DFT results

compound & symmetry & theory & result \\
\hline
Sr2ZrTiO6 & I4/m & r²SCAN + SOC & valence-band spin splitting 0.00 meV; valence-band spin-splitting coefficient α 0.00 eV Å; conduction-band spin splitting 0.00 meV; spin-splitting strength α in the conduction band 0.00 eV Å \\
ZnAuCa2N & P21/m & r2SCAN & reflectivity (450 nm) 39 %; reflectivity (550 nm) 34 %; reflectivity (633 nm) 42 %; reflectivity (650 nm) 45 % \\
UPbLi2O6 & R3 & r²SCAN + SOC & valence-band spin splitting 30 meV; valence-band spin-splitting coefficient α 0.22 eV Å; conduction-band spin splitting 6 meV; spin-splitting strength α in the conduction band 0.09 eV Å \\
Zr2HfSc6 & C2/m & r2SCAN & EFG tensor eigenvalue V_zz for Hf 12.9 ×10²¹ V/m²; Hf quadrupolar asymmetry parameter η_Q 0.22; Hf quadrupolar coupling magnitude 1055 MHz; highest pure quadrupole resonance frequency of hafnium 225 MHz; EFG tensor eigenvalue V_zz for Zr 5.36 ×10²¹ V/m²; Zr quadrupolar asymmetry parameter η_Q 0.14 \\